First-principles data

At the r2SCAN level, an O atom (bonded to 2 In and 1 Ga; 2.93 Å from the defect) at an O vacancy holding one H (charge -1; as H on metal; the missing O was bonded to 3 In and 1 Zn; nearest metals Zn at 1.6 Å, In at 2.0 Å, In at 2.3 Å, In at 2.5 Å and Ga at 3.6 Å) in amorphous InGaZnO4 (remark: such values missed their lab check; a learned potential made the glass; metals trap two of the electrons, and in HSE06 such forms are almost never as stable as charge +1) shows an oxygen-17 quadrupolar coupling C_Q of 4.40 MHz and an asymmetry ηQ of the quadrupole coupling tensor of 0.30.

According to HSE06 on r2SCAN geometries, an O atom (bonded to 3 Zn; to 4 Zn without the defect; 2.72 Å from the defect) at an O vacancy holding two H (charge +2; as one H on metal and a hydroxyl; the missing O was bonded to 2 Ga and 1 Zn; nearest metals Ga at 1.4 Å, Zn at 1.9 Å, Ga at 2.3 Å, Zn at 3.6 Å and Zn at 3.6 Å) in a-GaZnO (Ga:Zn = 1:5) (remark: such values missed their lab check; a learned potential made the glass; includes a lasting rearrangement of the glass) has an oxygen-17 quadrupolar coupling C_Q of 5.10 MHz.

At the HSE06 on r2SCAN geometries level, an O atom (bonded to 1 Ga and 2 Zn; 2.71 Å from the defect) at an O vacancy holding two H (charge 0; as two H on metals; the missing O was bonded to 1 In and 3 Zn; nearest metals Zn at 1.9 Å, Zn at 2.1 Å, In at 2.1 Å, Zn at 2.8 Å and Zn at 3.3 Å) in In-Ga-Zn oxide (amorphous, 3:1:1 metal atomic ratio) (remark: such values missed their lab check; a learned potential made the glass; the sign means little, as η is near 1) shows an oxygen-17 quadrupolar coupling C_Q of -4.44 MHz.

At the HSE06 on r2SCAN geometries level, an O atom (bonded to 3 In and 1 Zn at 2.02 to 2.24 Å) in In-Ga-Zn oxide (amorphous, 5:1:3 metal atomic ratio) (defect-free, quenched sample 4) (remark: such values missed their lab check; a learned potential made the glass) shows an oxygen-17 quadrupolar coupling C_Q of 1.53 MHz.

According to LAK on r2SCAN geometries, an O atom (bonded to 2 Ga and 1 Zn; 2.74 Å from the defect) at interstitial H (charge -1; as H on metal; nearest metals Ga at 1.6 Å, Ga at 2.1 Å, Ga at 2.9 Å, Zn at 3.1 Å and Zn at 3.2 Å) in a-GaZnO (Ga:Zn = 2:1) (remark: such values missed their lab check; a learned potential made the glass; usually not the lowest form at this charge; includes a lasting rearrangement of the glass; the sign means little, as η is near 1) has an oxygen-17 quadrupolar coupling C_Q of -4.89 MHz.

At the HSE06 on r2SCAN geometries level, an O atom (bonded to 2 In, 1 Ga and 1 Zn; 2.78 Å from the defect) at interstitial H (charge +1; as a hydroxyl; nearest metals Zn at 2.3 Å, In at 2.4 Å, Ga at 2.5 Å, Zn at 2.7 Å and In at 3.0 Å) in In-Ga-Zn oxide (amorphous, 4:2:3 metal atomic ratio) (remark: such values missed their lab check; a learned potential made the glass; includes a lasting rearrangement of the glass) shows an oxygen-17 quadrupolar coupling C_Q of -2.55 MHz.

At the LAK on r2SCAN geometries level, an O atom (bonded to 3 In and 1 Ga; to 2 In and 2 Ga without the defect; 3.56 Å from the defect) at interstitial H (charge -1; as H on metal; nearest metals Zn at 1.7 Å, Zn at 1.7 Å, In at 3.0 Å, In at 3.2 Å and Ga at 3.3 Å) in In-Ga-Zn oxide (amorphous, 3:1:2 metal atomic ratio) (remark: such values missed their lab check; a learned potential made the glass; the structure isn't a minimum in HSE06; usually not the lowest form at this charge; includes a lasting rearrangement of the glass) shows an oxygen-17 quadrupolar coupling C_Q of 2.88 MHz.

At the LAK on r2SCAN geometries level, an O atom (bonded to 2 In and 1 Ga at 1.86 to 2.29 Å) in a-InGaO (In:Ga = 2:1) (defect-free, quenched sample 1) (remark: such values missed their lab check; a learned potential made the glass) shows an oxygen-17 quadrupolar coupling C_Q of 5.45 MHz.

At the LAK on r2SCAN geometries level, an O atom (bonded to 1 In and 2 Ga; 3.32 Å from the defect) at an O vacancy (charge 0; the missing O was bonded to 3 Ga; nearest metals Ga at 1.5 Å, Ga at 1.8 Å, Ga at 2.1 Å, Ga at 3.2 Å and Ga at 3.5 Å) in a-InGaO (In:Ga = 1:5) (remark: such values missed their lab check; a learned potential made the glass) shows an oxygen-17 quadrupolar coupling C_Q of 4.43 MHz.

At the r2SCAN level, an O atom (bonded to 4 In at 2.15 to 2.41 Å) in amorphous In2O3 (defect-free, quenched sample 2) (remark: such values missed their lab check; a learned potential made the glass) shows an oxygen-17 quadrupolar coupling C_Q of -1.87 MHz and an asymmetry ηQ of the quadrupole coupling tensor of 0.60.

According to HSE06 on r2SCAN geometries, an O atom (bonded to 2 In, 1 Ga and 1 Zn; 3.23 Å from the defect) at an O vacancy holding two H (charge +2; as one H on metal and a hydroxyl; the missing O was bonded to 2 In, 1 Ga and 1 Zn; nearest metals Ga at 1.7 Å, In at 2.2 Å, Zn at 2.6 Å, In at 2.7 Å and Ga at 3.7 Å) in In-Ga-Zn oxide (amorphous, 1:3:2 metal atomic ratio) (remark: such values missed their lab check; a learned potential made the glass) has an oxygen-17 quadrupolar coupling C_Q of -2.86 MHz.

At the HSE06 on r2SCAN geometries level, an O atom (bonded to 3 In and 1 Zn; 3.94 Å from the defect) at an O vacancy holding two H (charge +2; as one H on metal and a hydroxyl; the missing O was bonded to 2 In and 1 Zn; nearest metals In at 1.9 Å, Zn at 2.3 Å, In at 2.6 Å, Ga at 2.9 Å and Ga at 3.3 Å) in In-Ga-Zn oxide (amorphous, 3:2:1 metal atomic ratio) (remark: such values missed their lab check; a learned potential made the glass) shows an oxygen-17 quadrupolar coupling C_Q of 3.32 MHz.

At the r2SCAN level, an O atom (bonded to 2 In and 2 Ga; 2.90 Å from the defect) at an O vacancy holding one H (charge -1; as H on metal; the missing O was bonded to 2 In and 2 Ga; nearest metals Ga at 1.8 Å, Ga at 2.2 Å, In at 2.3 Å, In at 2.3 Å and Ga at 3.4 Å) in In-Ga-Zn oxide (amorphous, 4:1:1 metal atomic ratio) (remark: such values missed their lab check; a learned potential made the glass; the structure isn't a minimum in HSE06; it may ionize in a larger cell; metals trap two of the electrons, and in HSE06 such forms are almost never as stable as charge +1) shows an oxygen-17 quadrupolar coupling C_Q of -2.37 MHz and an asymmetry ηQ of the quadrupole coupling tensor of 0.47.

According to r2SCAN, an O atom (bonded to 3 Ga; 2.82 Å from the defect) at an O vacancy (charge 0; the missing O was bonded to 4 Ga; nearest metals Ga at 1.4 Å, Ga at 2.0 Å, Ga at 2.1 Å, Ga at 2.2 Å and Ga at 3.4 Å) in glassy Ga2O3 (remark: such values missed their lab check; a learned potential made the glass; the sign means little, as η is near 1) has an oxygen-17 quadrupolar coupling C_Q of 4.33 MHz and an asymmetry ηQ of the quadrupole coupling tensor of 0.94.

According to LAK on r2SCAN geometries, an O atom (bonded to 1 In and 2 Ga; 3.29 Å from the defect) at interstitial H (charge +1; as a hydroxyl; nearest metals In at 2.5 Å, Zn at 2.5 Å, Zn at 2.5 Å, Ga at 2.9 Å and In at 3.2 Å) in amorphous In-Ga-Zn oxide (In:Ga:Zn = 1:1:2) (remark: such values missed their lab check; a learned potential made the glass) has an oxygen-17 quadrupolar coupling C_Q of 4.64 MHz.

At the LAK on r2SCAN geometries level, an O atom (bonded to 2 In, 1 Ga and 1 Zn at 1.90 to 2.25 Å) in In-Ga-Zn oxide (amorphous, 2:1:1 metal atomic ratio) (defect-free, quenched sample 6) (remark: such values missed their lab check; a learned potential made the glass) shows an oxygen-17 quadrupolar coupling C_Q of -2.58 MHz.